Simulation summary

When Ta5Mo3 (P4/mmm) is calculated with PBEsol (remark: doubtful: it relaxed to a cell whose proportions differ from the given one's by over 8%), the mean density of states in a window of roughly ±0.4 eV centred on E$_{F}$ is 0.887 states/eV per atom, the Hill-averaged shear modulus G$_{H}$ is 63.89 GPa, the aggregate Young's modulus Y (VRH) is 175.6 GPa, the elastic constant C$_{11}$ is 370.0 GPa, the elastic constant C$_{12}$ is 161.4 GPa and the elastic constant C$_{13}$ is 168.2 GPa.
When ordered Y$_{2}$Te$_{0.75}$Se$_{0.25}$ (Amm2) is calculated with r2SCAN, the mean density of states in a window of roughly ±0.4 eV centred on E$_{F}$ is 0.741 states/eV per atom, the Hill-averaged shear modulus G$_{H}$ is 34.36 GPa, the aggregate Young's modulus Y (VRH) is 87.30 GPa, the Poisson's ratio (Hill) is 0.270, the longitudinal sound velocity v$_{l}$ (polycrystalline) is 4.241 km s⁻¹ and the polycrystalline transverse sound velocity is 2.379 km s⁻¹.